PdPt3Sn8 [#221] by r²SCAN => formation energy referenced to the Fm-3m phases of PtSn2 and PdSn2 3.069 meV atom⁻¹
RbKAu2S2 [Amm2] by HSE => cell length a 6.965 angstrom, length of lattice vector b 6.554 angstrom, cell length c 8.008 angstrom
marcasite-type ruthenium dinitride, (100) face, film 4.1 angstroms in thickness by PBEsol+DMFT => largest long-lived d-shell local moment in the paramagnetic state 0.203 μ_B, largest instantaneous d-shell magnetic moment 1.579 μ_B, m*/m_band 1.232
Al2In4PAs5 [#1] by PET-OMAD-S+D3(BJ) (machine-learned potential) => mean atomic volume 25.0 A^3/atom
PaCl4 (protactinium tetrachloride) [#141] by HSE => magnetization M 0.20 μ_B/atom
ScGaO3 [#194], (10-10) face, film 5.7 angstroms in thickness by GGA-PBEsol => calculated lowest direct bandgap 1.986 eV
Hf2TiSnZn2N2 [#38] by HSE (remark: doubtful: the cell and its end members may not have kept one structure) => formation energy referenced to the Cmcm phases of HfTiZnN and HfSnZnN 281.7 meV atom⁻¹
Cd5Hg3Se2Te6 [#25], Sb substitutional on Te (site 2 of 4), site fraction 1/12 by DFT-LDA (remark: doubtful: it includes the strain energy of another functional's geometry) => energy of substitution 1.24 eV
Ti5Ru [#123], (110) face, film 8.5 angstroms in thickness by MS1 (remark: doubtful: it includes the strain energy of another functional's geometry) => surface energy 1.98 J m⁻²
Y2ScAlO6 [#148], Ti substitutional on Sc, site fraction 1/4 by GGA-PBEsol => total spin magnetic moment of the cell 1 μ_B, highest spin moment of any atom 0.584 μ_B
Ba2SrMg [#123], Pb substitutional on Mg, site fraction 1/8 by r2SCAN+SOC (remark: doubtful: it includes the strain energy of another functional's geometry) => energy of substitution -1.71 eV
Ti3WRu2 [#123], (110) face, film 8.7 angstroms in thickness by r²SCAN => surface energy 2.83 J m⁻²